monoclinic HfO<sub>2</sub>, C dopant on an O site adjacent to a Si dopant on a Hf site (CO–SiHf), charge +3, spin 1/2, on the O site with 3 Hf at a mean 2.08 Å, about C1 symmetry, nucleus: Hf with 7 O at 2.04 to 2.42 Å, 3.2 Å from the atom with the most spin / r2SCAN on HSE06 geometries (remark: the isotropic part lacks core polarization) / isotropic hyperfine coupling constant of ¹⁷⁷Hf: 42.7 MHz / b(¹⁷⁷Hf) in A∥ = a + 2b: 2.57 MHz
HfZrO4 (Pc), C on O's site, polar orthorhombic phase, Hf and Zr in alternate (001) planes, charge +1, spin 1/2, on the O site with 2 Hf and 2 Zr at a mean 2.19 Å, about C1 symmetry, nucleus: Hf with 6 O at 2.02 to 2.36 Å and 1 C at 2.53 Å, 2.53 Å from the atom with the most spin / r2SCAN on HSE06 geometries (remark: this charge is never the stable one; the isotropic part lacks core polarization) / isotropic hyperfine coupling constant of ¹⁷⁷Hf: 26.6 MHz / b(¹⁷⁷Hf) in A∥ = a + 2b: 6.54 MHz